Calculated properties

At the r2SCAN+rVV10 level, a substitutional Ru impurity at the Fe site in tetragonal iron disilicide [P4/mmm] (sublattice concentration 1/8) shows a substitutional energy of -0.27 eV.

According to DFT-r2SCAN, a (100)-oriented surface of tetragonal SrPdZnGa2 [I-4m2] (6.6 Å thick) has an E_surf of 0.94 J m⁻².

According to DFT-r2SCAN, orthorhombic ordered Ge0.5Si0.5O2 [Pmmm] has an electron effective mass m* of 0.37 m_0.

At the DFT-HSE06 level, a substitutional Al impurity at the Ga site (site 3 of 3) in orthorhombic Ca2Zn3Ga4Si [C222] (sublattice concentration 1/12) shows a substitutional energy of 0.26 eV.

According to DFT-PBEsol, tetragonal CoNi2 [I4_1/amd] has an enthalpy of formation of 0.00 eV per atom.

According to DFT-r2SCAN, a neutral vacant Br site (next to 1 Cd and 2 V) in a sheet of V2CdBr6 (simulation box of 27 atoms) (remark: not the ground state; doubtful) has a conduction band minimum below the vacuum level of 5.65 eV.

At the DFT-HSE06 level, MgZn6S6Se [R3m] shows a calculated largest E_g near the Fermi energy of 2.793 eV and a calculated E_LUMO − E_HOMO of 2.793 eV.

At the DFT-r2SCAN level, tetragonal SmMoO4 [I4_1/amd] shows a volume per atom of 15.8 Å^3/atom.

At the HISS level, the (010) surface of In2HfSiO7 [Cm] (13.2 Å film) shows a calculated electronic band gap of 5.08 eV.

At the DFT-r2SCAN level, tetragonal LiCuAlGaSe4 [I-4] shows an electron effective mass m* of 0.19 m_0.

According to DFT-PBEsol, a neutral Nd vacancy in NdH3O3 [P63/m] (28-atom cell, from the pure elements) has a formation energy of 9.71 eV.

According to MS1, Cr substituting for Pd (site 2 of 3) in vysotskite (PdS) [P42/m] (1 in 16) has a net magnetic moment of the simulation cell (spin only) of 4.001 Bohr magnetons and a largest atomic spin magnetic moment of 3.593 Bohr magnetons.